According to transition-state theory on HSE06-D3(BJ)//r2SCAN+rVV10, the reaction O-H* + MoO2Cl2 → O-MoO2Cl* + HCl at a full inhibitor layer of pyrrole (bound by pyrrole + OH* → C4H4N* + H2O; 2.7 per nm²) on OH-terminated amorphous Al2O3 (7.2 OH nm⁻²) (1.11 nm² supercell, gas pressure 10 Pa) (remark: not checked against measurements; one patch of a glass that a learned potential made; the slab has a lower form; with estimated vibrations) has a log10 of the net turnover frequency in s⁻¹ at 250 °C, neglecting competing reactions of -1.2, a log10 of the net turnover frequency in s⁻¹ at 400 °C, neglecting competing reactions of -1.1 and a log10 of the net turnover frequency in s⁻¹ at 550 °C, neglecting competing reactions of -1.0.
At the transition-state theory on r2SCAN+rVV10 level, the reaction [C5H14NSi]* + SiH2(NEt2)2 → NEt2* + [C5H14NSi]SiH2(NEt2)* (SiH2(NEt2)2 = bis(diethylamino)silane) at a full inhibitor layer of (dimethylamino)trimethylsilane (bound by SiMe3(NMe2) → SiC5H14N* + ½ H2; 2.0 per nm²) on clean W(110) surface (1.48 nm² supercell, gas pressure 10 Pa) (remark: not checked against measurements; from a constrained structure, not a true saddle; the final products' energy is unknown; with estimated vibrations) shows a log10 of the net turnover frequency in s⁻¹ at 150 °C, neglecting competing reactions of -44.6, a log10 of the net turnover frequency in s⁻¹ at 250 °C, neglecting competing reactions of -36.8 and a log10 of the net turnover frequency in s⁻¹ at 350 °C, neglecting competing reactions of -31.5.